{"formula": "SiF4", "sg": "#217", "xc": "the RPA on formation and cohesion (on r²SCAN's orbitals)", "RPA cohesive energy [eV per atom]": 4.79, "RPA energy of formation ΔE_f [eV per atom]": -3.32}
{"formula": "Ba3Hf2O7", "sg": "I4/mmm", "xc": "the RPA on formation and cohesion (on r²SCAN's orbitals)", "RPA cohesive energy [eV per atom]": 6.48, "RPA energy of formation ΔE_f [eV per atom]": -3.54}